Relaxed structures from a DFT study of As on Ga's site near the interface of Al2O3 on cation-terminated In0.5Ga0.5As(001)

They can include metastable forms and reference structures, such as a clean host or a free molecule. Learned potentials proposed many of the starting structures, and made any amorphous part.

A periodic cell (Al116As97Ga55H4In56O196), relaxed in HSE06:
524
Lattice="11.849 11.7451 0 -11.849 11.7451 0 0.4268 0.5867 31.418" pbc="T T T"
Ga -2.79 3.123 0.044
In -5.341 5.642 0.007
O -3.991 10.577 0.12
O 7.861 10.611 0.117
In -11.354 11.836 0.088
In 0.467 11.868 0.081
Ga -2.76 14.882 0.119
In -5.337 17.365 0.059
Ga 2.65 3.305 0.224
Ga 2.678 15.056 0.238
In -0.442 6.608 0.272
In -0.403 18.352 0.301
In 6.127 11.81 0.444
In -5.705 11.801 0.461
Ga -8.918 9.168 0.85
Ga -2.885 9.267 0.836
Ga 8.952 9.275 0.818
Ga 2.9 9.185 0.853
As 4.389 4.721 1.522
As 4.405 16.486 1.515
As -1.598 4.691 1.63
As 7.648 13.549 1.645
As -4.308 7.446 1.748
As -4.192 13.538 1.675
As -1.576 16.458 1.672
As 1.547 7.464 1.814
As -10.149 13.405 1.824
As 1.7 13.412 1.825
As -4.307 19.202 1.754
As 1.572 19.214 1.839
As -1.3 10.76 1.884
As 10.546 10.764 1.868
As -7.404 10.623 2.015
As 4.439 10.625 2.008
In 0.051 3.209 3.1
In -5.912 15.001 3.086
In 0.068 14.956 3.122
In 5.945 15.008 3.074
Ga -2.944 6.051 3.242
Ga 3.114 6.075 3.186
Ga -2.815 12.09 3.243
Ga 9.033 12.106 3.218
Ga 3.128 17.822 3.202
In -5.831 8.951 3.282
In 6.013 8.958 3.278
In 0.09 9.1 3.313
Ga -2.941 17.821 3.259
In 0.092 20.861 3.307
Ga -8.825 12.085 3.404
Ga 3.025 12.085 3.401
As 1.701 4.611 4.616
As -4.197 10.513 4.636
As 7.658 10.522 4.618
As 1.714 16.361 4.634
As -1.514 1.827 4.705
As -4.302 4.606 4.694
As -1.526 7.548 4.673
As -7.482 7.583 4.74
As 4.361 7.58 4.723
As -7.367 13.534 4.723
As 4.49 13.537 4.713
As -1.51 13.572 4.714
As -4.306 16.36 4.69
As -1.521 19.316 4.679
As -10.148 10.53 4.791
As 1.705 10.523 4.786
In 0.126 6.101 6.109
Ga -2.864 9.043 6.14
Ga 8.982 9.065 6.142
In -5.796 11.974 6.132
In 6.066 11.978 6.122
In 0.125 17.858 6.11
In 0.061 0.298 6.158
Ga -2.895 3.207 6.195
Ga 3.053 3.205 6.165
In -5.838 6.119 6.169
In 6.003 6.125 6.163
Ga -8.802 9.065 6.238
Ga 3.055 9.059 6.231
In 0.069 12.038 6.155
Ga 3.069 14.947 6.168
Ga -2.899 14.96 6.189
As 1.689 1.733 7.631
As -1.478 4.663 7.619
As 4.415 4.66 7.633
As -4.235 7.597 7.627
As 1.685 7.561 7.639
As 7.61 7.605 7.615
As -7.406 10.545 7.641
As -1.502 10.517 7.6
As 4.467 10.534 7.626
As 10.341 10.533 7.614
As -4.231 13.449 7.633
As 7.626 13.438 7.644
As 1.705 13.468 7.625
As -1.489 16.422 7.612
As 4.427 16.401 7.642
As 1.673 19.317 7.647
In 0.09 3.18 9.119
Ga -2.833 6.134 9.082
Ga 3.068 6.112 9.11
In -5.833 9.059 9.107
In 0.086 9.051 9.079
In 6.03 9.06 9.117
Ga -8.799 12.002 9.103
Ga -2.861 11.967 9.08
Ga 3.083 11.992 9.083
Ga 8.994 11.976 9.12
In -5.827 14.936 9.087
In 0.093 14.932 9.084
In 6.034 14.927 9.095
Ga -2.85 17.888 9.081
Ga 3.062 17.858 9.099
In 0.063 20.796 9.093
As -4.188 4.654 10.54
As -10.193 10.523 10.549
As 1.71 10.502 10.527
As -1.472 13.409 10.532
As -4.217 16.416 10.536
As 1.686 4.67 10.573
As 4.461 7.548 10.575
As -1.48 7.586 10.578
As -4.238 10.53 10.565
As 7.639 10.501 10.591
As 4.453 13.449 10.557
As 10.371 13.429 10.598
As -7.413 13.469 10.556
As 1.684 16.409 10.551
As -1.502 19.324 10.594
As 4.436 19.307 10.564
Ga -2.849 14.9 11.946
Ga -2.829 3.199 12.033
Ga 3.068 3.196 12.003
In -5.753 6.131 12.023
Ga 3.065 9.021 11.986
Ga -2.875 9.053 12.012
In -5.807 12.026 12.043
In 0.133 11.956 12.025
In 6.087 12.025 12.039
Ga 3.067 14.935 11.975
Ga 3.011 20.764 11.974
In 0.137 6.148 12.079
In 6.101 6.14 12.088
Ga 8.966 9.012 12.088
In 11.92 11.928 12.11
In 0.118 17.864 12.065
As -7.468 10.495 13.376
As 4.485 10.455 13.388
As 1.73 13.468 13.447
As -1.448 16.272 13.432
As 4.494 16.362 13.417
As 4.461 4.643 13.48
As -1.452 4.653 13.523
As -4.207 7.621 13.538
As -1.504 10.492 13.47
As -10.138 13.474 13.456
As -4.213 13.539 13.483
As 7.666 13.512 13.527
As 1.67 19.375 13.543
As 1.721 7.633 13.566
As 10.306 10.44 13.586
As -4.158 19.284 13.647
Ga -8.823 11.917 14.849
Ga 3.149 11.952 14.777
Ga 3.149 17.854 14.824
In -5.881 9.138 14.908
Ga -2.83 12.031 14.881
In 0.153 3.167 14.981
Ga -2.811 6.131 14.983
Ga 3.164 6.142 14.954
In 0.003 9.023 15.028
In 6.037 9.113 15.003
Ga 8.981 12.004 15.013
In -5.877 14.91 15.017
In 0.109 14.855 14.991
In 5.998 14.917 15.001
Ga -2.728 17.639 15.008
In -0.094 20.604 15.136
As 1.633 10.697 16.239
As -4.381 10.777 16.288
As 1.943 16.27 16.258
As 1.527 22.349 16.315
As 1.863 4.608 16.379
As -7.324 13.17 16.35
As 4.599 13.164 16.363
As 10.48 13.37 16.442
As 7.64 16.42 16.415
As 4.44 19.315 16.375
As 4.535 7.573 16.505
As 7.344 10.852 16.51
As -1.439 13.32 16.489
As -4.204 16.27 16.527
As -1.437 7.464 16.622
As -1.508 18.957 16.633
Ga 2.83 9.018 17.513
Ga -3.034 9.167 17.484
Ga 3.136 14.588 17.596
Ga 2.836 20.728 17.577
In -5.408 6.576 17.729
Ga -8.724 14.618 17.661
Ga 9.102 14.899 17.754
In 0.51 17.699 17.801
In -5.219 18.316 17.829
As 8.746 9.426 17.932
In 0.495 12.269 18.037
Ga -2.948 14.59 17.977
In 0.522 6.062 18.055
In -11.426 12.24 18.094
O 1.479 7.896 18.197
O 1.427 19.588 18.232
In -5.712 12.17 18.299
O -4.408 8.24 18.403
O 7.562 8.284 18.478
O 1.623 2.171 18.614
In 6.051 12.31 18.556
O 1.621 13.985 18.584
H -1.878 4.093 18.67
O 8.102 13.643 18.691
O -3.969 13.288 18.938
O 4.387 15.054 18.891
O -8.667 9.953 19.034
O -7.477 15.151 18.952
H -2.142 15.457 18.993
O 2.64 9.974 19.142
O -3.014 10.234 19.097
O 8.413 10.535 19.451
O 3.439 6.096 19.557
O -7.469 12.526 19.612
O 4.029 12.521 19.574
O 3.49 17.644 19.552
O 0.733 4.759 19.749
Al 1.217 8.741 19.71
O -5.939 10.43 19.723
O 0.699 16.547 19.674
Al 4.791 16.543 19.72
O 6.159 17.7 19.727
Al 0.849 20.176 19.744
Al 4.657 4.923 19.776
Al -4.522 9.394 19.76
O -5.708 17.691 19.806
O -0.391 9.431 19.887
O 5.526 10.404 19.859
O -0.169 11.875 19.948
O -0.618 21.134 19.906
O 11.538 11.857 20.023
Al 1.203 14.883 20.03
Al 1.18 3.075 20.06
Al -7.696 10.841 20.122
Al -1.624 10.755 20.132
Al 3.812 10.855 20.146
Al 10.088 10.795 20.238
Al 8.262 13.492 20.417
O 0.102 7.198 20.572
Al 7.05 10.022 20.633
O 6.514 13.171 20.616
Al 4.36 14.003 20.552
Al -7.426 14.067 20.572
O -0.105 18.923 20.637
O -0.366 2.603 20.789
Al -3.793 13.302 20.755
O -0.286 14.394 20.847
O -5.53 14.018 20.912
Al 3.132 18.575 20.915
O 2.23 20.066 20.877
Al 3.179 6.873 21.043
O 2.354 8.375 21.036
O 2.628 3.026 21.082
O -2.213 12.357 21.125
O 2.713 14.898 21.085
O 5.346 15.522 21.076
Al 0.524 5.672 21.231
O -4.619 8.303 21.199
O 9.436 12.369 21.186
Al 0.403 17.385 21.18
Al -5.602 6.803 21.298
O 8.62 15.055 21.31
Al 6.235 6.813 21.386
O 7.14 8.372 21.391
Al -0.858 8.488 21.409
O -7.035 15.846 21.371
O -2.285 9.71 21.467
O -3.245 14.93 21.496
Al -0.993 20.249 21.509
O 9.488 9.749 21.616
Al -0.371 12.692 21.607
Al 11.42 12.72 21.704
O -8.61 10.669 21.777
O 3.12 10.721 21.85
Al -1.49 3.428 21.896
O -4.44 12.008 21.931
Al -1.524 15.11 21.945
Al -5.107 15.508 21.913
Al 6.915 15.567 21.907
O 4.579 18.723 21.921
O 2.171 5.725 22.013
O 7.223 11.148 22.032
O 2.064 17.494 21.954
O 4.604 6.985 22.055
O 4.41 12.981 22.12
O -0.85 5.046 22.199
O -7.506 13.02 22.177
O -0.908 16.766 22.201
O -4.866 5.555 22.338
Al 3.104 4.151 22.432
Al 6.123 12.568 22.377
O -10.572 12.746 22.386
O 1.302 12.815 22.353
O -4.873 17.262 22.373
Al 2.172 21.047 22.38
O -1.966 7.496 22.47
Al -3.368 8.656 22.52
Al 2.166 9.319 22.529
Al 2.827 15.932 22.528
O -2.035 19.224 22.55
O 0.34 20.885 22.529
O 0.35 9.142 22.572
Al -5.816 12.907 22.595
Al 8.407 8.598 22.699
Al 9.013 11.325 22.826
Al -2.807 11.54 22.79
Al -8.936 12.159 22.783
Al 2.929 12.251 22.781
O -0.917 11.529 23.032
O 10.902 11.483 23.016
O 6.724 14.248 23.027
O -0.883 2.361 23.182
O -0.827 14.144 23.264
O -5.272 14.504 23.359
Al -1.557 6.135 23.493
O 4.173 16.527 23.497
Al -1.574 17.831 23.511
O 1.615 3.797 23.606
O 2.894 19.884 23.561
O 4.174 4.801 23.708
O 2.9 8.158 23.69
O -3.275 10.038 23.708
O 1.497 15.568 23.651
Al 3.834 18.363 23.68
Al 1.126 2.101 23.808
Al 3.811 6.609 23.83
Al 1.012 13.846 23.805
Al 0.013 22.044 23.85
O -4.248 7.764 23.854
O 8.662 9.916 23.902
Al -0.014 10.308 23.868
O 8.844 12.797 23.88
Al -4.564 6.06 24.034
O 7.567 7.691 23.998
O -2.972 12.946 23.96
O 1.836 22.119 24.05
Al -4.549 17.729 24.078
O -2.888 5.229 24.205
O 1.792 10.376 24.151
O 6.174 12.182 24.287
O -9.028 13.076 24.347
O 2.804 13.15 24.321
O -2.874 16.951 24.273
O -0.078 6.416 24.441
O -5.653 12.263 24.37
Al 7.347 13.471 24.454
O -0.108 18.175 24.458
Al -4.478 13.563 24.593
Al 1.188 5.146 24.733
O 5.281 18.547 24.678
O 5.241 6.811 24.83
Al 10.29 13.412 24.845
Al 1.146 16.936 24.775
Al -1.531 13.465 24.921
Al 2.429 20.741 25.04
Al -3.647 8.999 25.113
O 6.763 16.505 25.11
O 0.233 1.469 25.182
Al 2.411 9.028 25.151
O 0.245 13.217 25.244
Al 4.983 16.502 25.162
O 2.689 17.657 25.17
O 2.636 5.953 25.28
Al 8.168 8.918 25.262
O -0.814 9.604 25.266
Al -6.813 16.491 25.272
O -5.038 16.556 25.285
O -0.774 21.342 25.26
O -5.482 9.59 25.392
O -2.351 7.6 25.527
O 6.354 9.566 25.476
O -2.349 19.339 25.641
O -1.62 3.362 25.749
Al -3.325 4.14 25.653
Al -0.426 7.815 25.722
Al -0.438 19.571 25.749
Al -6.425 8.18 25.846
Al -5.755 11.276 25.842
Al 6.074 11.271 25.809
O -1.587 15.144 25.811
Al -3.295 15.915 25.75
Al -8.13 13.26 25.876
Al 3.693 13.282 25.855
O 7.834 14.248 25.9
O 4.579 14.872 25.897
Al 5.395 8.178 25.966
O -7.228 14.836 25.97
O -3.985 14.288 26.068
O 9.753 12.259 26.249
O 1.29 20.071 26.179
O 3.757 20.503 26.155
O 1.018 4.325 26.303
O 1.254 8.338 26.253
O 3.731 8.798 26.274
O -2.082 12.276 26.295
O 1.04 16.116 26.334
O -7.256 11.854 26.527
O 4.584 11.884 26.487
O -3.236 9.727 26.708
Al -1.546 10.543 26.725
Al 10.294 10.532 26.708
Al 0.745 1.078 26.796
O 8.617 9.714 26.801
Al 0.745 12.828 26.856
O 4.533 17.172 26.864
Al 2.614 5.124 27.031
O 4.529 5.392 26.959
O -0.712 6.583 27.044
Al -2.473 6.671 27.02
O -5.266 7.492 27.039
Al 2.646 16.879 27.006
Al -0.448 3.673 27.07
O 6.598 7.49 27.135
O 0.26 11.213 27.093
O -9.453 13.257 27.094
O 2.4 13.285 27.104
Al -0.417 15.45 27.123
O -0.668 18.338 27.086
Al -2.432 18.409 27.129
O 0.252 22.958 27.058
O -3.178 5.081 27.178
O -4.891 12.083 27.207
O 6.948 12.076 27.175
Al 8.454 13.062 27.317
O -3.104 16.806 27.298
Al -3.376 13.047 27.38
Al 2.608 8.115 27.635
Al 2.64 19.874 27.558
Al -6.999 15.441 27.743
Al 4.859 15.469 27.676
O -0.301 2.073 27.842
O -0.289 13.848 27.887
O 1.919 6.467 28.004
Al -4.201 8.853 28.028
O 1.961 18.234 27.953
Al 7.668 8.838 28.126
Al 5.596 18.128 28.104
O 3.089 3.819 28.206
Al 5.611 6.346 28.168
O -1.008 9.475 28.224
O 3.124 15.601 28.188
O -0.971 21.189 28.199
Al -6.421 12.15 28.35
Al 5.444 12.184 28.329
Al 0.252 6.209 28.441
O -2.978 7.477 28.44
O 4.18 7.584 28.437
O -5.757 9.726 28.442
O 4.923 13.896 28.402
O 8.638 14.464 28.418
O 6.233 16.423 28.441
O 4.191 19.357 28.383
O 6.125 9.702 28.543
O -6.942 13.867 28.463
O -5.577 16.37 28.492
Al 0.318 17.974 28.47
O -2.949 19.21 28.546
Al 0.376 10.441 28.642
O -3.055 14.425 28.55
O 2.011 21.296 28.648
Al 0.416 22.157 28.585
O -0.116 4.497 28.669
O 1.976 9.563 28.707
Al -8.775 13.714 28.74
Al 3.099 13.746 28.736
Al 7.962 16.018 28.673
O -0.071 16.271 28.712
O -2.607 12.068 28.832
O 9.257 12.115 28.812
Al -3.839 15.972 28.753
O -8.125 11.922 29.125
O 3.751 11.943 29.115
Al 10.669 13.075 29.227
Al -1.278 13.167 29.242
Al -1.847 8.477 29.45
Al -6.63 8.592 29.422
Al 5.207 8.568 29.474
O -3.394 9.508 29.511
Al -1.793 20.242 29.483
O 8.528 9.549 29.551
O -5.655 7.136 29.731
O -0.419 7.181 29.677
O -0.093 11.796 29.74
O -0.328 18.968 29.7
O -0.042 23.476 29.722
O 6.178 7.106 29.794
Al -8.794 10.491 29.751
Al 3.059 10.522 29.755
Al -3.782 11.162 29.776
Al 8.086 11.2 29.767
O -5.328 12.051 29.832
O 6.54 12.093 29.808
O 1.7 2.119 29.893
O 1.737 13.895 29.898
Al 0.624 3.528 29.999
Al 0.648 15.288 30.036
O -3.554 4.762 30.4
O -0.982 2.66 30.514
O -3.541 16.488 30.469
O -7.647 9.397 30.575
O 4.181 9.41 30.592
O -0.956 14.439 30.574
H -7.733 14.994 30.665
H 4.14 14.994 30.672
O 1.474 4.628 31.054
O 1.507 16.396 31.077
O -1.398 8.802 31.174
O -9.683 10.776 31.235
O 2.167 10.828 31.236
O -1.369 20.54 31.21
